Relaxed structures from a DFT study of the aqueous cleavage of the Al-N bond of Al(OH)2(H2O)-NHAl(OH)2(H2O) (a cluster model of AlN) by HBr; 3 further explicit waters, its parts already together

They can include metastable forms and fragments. Learned potentials proposed many of the starting structures.

The products' complex (2 Al, 1 Br, 16 H, 1 N and 9 O atoms, singlet), relaxed in B3LYP-D4 in a continuum of water:
29
pbc="F F F"
O 1.374 3.173 -1.859
Al 0.451 1.767 -1.292
O -0.824 1.92 -0.03
O 0.754 0.077 -1.846
N -0.889 2.118 -2.814
Al -0.022 -1.583 1.577
O 1.763 1.401 0.136
O -0.998 0.091 1.733
O -0.322 -1.625 -0.315
Br -2.697 -2.615 1.544
O 0.594 -3.479 1.265
O 0.003 -1.905 3.334
O 1.598 -0.827 1.335
H -1.946 -0.072 1.871
H -1.716 2.168 -0.308
H 1.698 0.499 0.642
H 0.478 -0.153 -2.743
H -1.298 3.056 -2.754
H 0.119 -0.922 -0.944
H -0.445 2.064 -3.736
H -1.254 -1.726 -0.567
H -0.808 -2.298 3.681
H 2.199 3.358 -1.393
H 0.4 -4.122 1.967
H 0.384 -3.91 0.421
H -0.926 0.82 1.002
H -1.674 1.46 -2.833
H 1.831 2.091 0.814
H 2.171 -0.826 2.113

The reactants' complex (2 Al, 1 Br, 16 H, 1 N and 9 O atoms, singlet), relaxed in B3LYP-D4 in a continuum of water:
29
pbc="F F F"
O 2.085 0.077 1.695
Al 2.2 -0.16 -0.058
O 3.712 -0.807 -0.635
O 1.784 1.321 -0.951
N 0.634 -1.171 -0.391
Al -1.148 -0.516 0.212
O -0.633 1.388 0.026
O -1.969 -2.109 0.314
O -0.439 -0.461 2.058
Br -1.638 2.522 2.951
O -2.831 0.347 0.898
O -1.777 -0.289 -1.623
O 0.082 0.897 -3.072
H 2.807 -0.194 2.277
H 4.124 -1.532 -0.145
H 2.384 2.079 -0.968
H -3.439 -0.305 1.285
H 0.559 -1.387 -1.39
H 0.288 1.563 -0.336
H -1.115 0.15 -2.246
H -0.812 0.26 2.613
H 0.562 -0.299 2.068
H -1.878 -2.571 1.157
H -2.07 -1.108 -2.053
H -2.741 1.078 1.56
H -0.745 1.941 0.831
H 0.737 -2.089 0.054
H 0.486 0.31 -3.73
H 0.791 1.066 -2.402

The reactants' complex (2 Al, 1 Br, 16 H, 1 N and 9 O atoms, singlet), relaxed in B3LYP-D4 in a continuum of water:
29
pbc="F F F"
O -2.011 -0.009 0.747
Al -0.055 0.004 0.974
O -0.114 -0.651 2.651
O 0.208 0.895 -0.728
N 0.095 -1.718 -0.017
Al -0.968 -2.061 -1.559
O -2.642 -1.73 -1.072
O -0.427 -0.741 -2.61
O -0.855 -3.681 -2.198
Br 0.433 4.142 -0.517
O -0.332 1.862 1.674
O 1.883 0.183 1.198
O 3.108 2.349 0.315
H -2.449 0.847 0.626
H -0.99 -0.929 2.947
H 0.2 1.868 -0.866
H -0.001 2.015 2.574
H 1.083 -1.826 -0.267
H -0.051 0.407 -1.577
H 2.358 0.997 0.847
H 0.003 -3.998 -2.51
H -2.396 -0.653 0.06
H -0.952 -0.492 -3.382
H 2.191 0.043 2.107
H -0.1 2.662 1.138
H -3.19 -2.465 -0.763
H -0.069 -2.459 0.672
H 2.4 2.963 0.013
H 3.64 2.173 -0.478
